Computed values

NaBaZrNbO6 [F-43m], neutral sodium interstitial (Na_i), 30-atom supercell, referenced to the pure elements by SevenNet-l3i5 (machine-learned potential) → formation energy E_f 0.60 eV